Computed values

Task: estimate the r2SCAN+rVV10//rev-vdW-DF2 result for HCOOH(ads) → CHOH(ads) + O(ads) on Ru(0001) with 1.3 nm⁻² of preadsorbed 2,3-dimethylbutadiene (1.59 nm² cell, dmbd: 2,3-dimethylbutadiene) (remark: the same calculation in rev-vdW-DF2 missed its lab check on clean surfaces' barriers; any barrier to entering the layer is left out).
Answer: transition-state energy relative to the gas-phase reactant -0.36 eV

Task: estimate the r2SCAN+rVV10//rev-vdW-DF2 result for N₂H₄* dissociation to NH₂NH* + H* on C₆H₆/Mo(110) with 1.1 C₆H₆ species/nm² (periodic surface cell of 1.75 square nanometres) (remark: the same calculation in rev-vdW-DF2 missed its lab check on clean surfaces' barriers; any barrier to entering the layer is left out).
Answer: transition-state energy relative to the gas-phase reactant -1.17 eV

Task: estimate the r2SCAN+rVV10//rev-vdW-DF2 result for CH₃CH₂I* dissociation to CH₂CH₂I* + H* on CH₂CHCH₂/Rh(111) with 3.0 CH₂CHCH₂ species/nm² (periodic surface cell of 1.01 square nanometres) (remark: the same calculation in rev-vdW-DF2 missed its lab check on clean surfaces' barriers; any barrier to entering the layer is left out; the slab's lower magnetic state isn't used).
Answer: transition-state energy relative to the gas-phase reactant -0.24 eV

Q: What does r2SCAN+rVV10//rev-vdW-DF2 give for the reaction Ir(EtCp)(chd)* → Ir(cyclo[CH2CHCHCHCHCH])(EtCp)* + H* on Ir(100) (chd: 1,3-cyclohexadiene) (remark: the same calculation in rev-vdW-DF2 missed its lab check)?
A: The transition-state energy relative to the gas-phase reactant is -1.29 eV.